Calculated properties

formula  space group  system  method  isotropic hyperfine parameter a for ¹⁷O [MHz]  anisotropic part b of the ¹⁷O hyperfine interaction (A∥ = a$_{iso}$ + 2b) [MHz]  ¹⁷O quadrupolar coupling constant C$_{Q}$ [MHz]  electric field gradient asymmetry parameter  N↑ − N↓ in the atom's Voronoi cell [electrons]  p-projected spin magnetization within the atom's PAW sphere [electrons]
monoclinic HfO2  P21/c  F on O's site next to Ti on Hf's site, charge 0, spin 1/2, on the O site with 3 Hf at a mean 2.08 Å, about C1 symmetry, nucleus: O with 1 Ti at 2.12 Å and 3 Hf at 2.12 to 2.22 Å, 2.12 Å from the atom with the most spin  HSE06  2.26  -1.47  -1.02  0.43  0.010  -0.001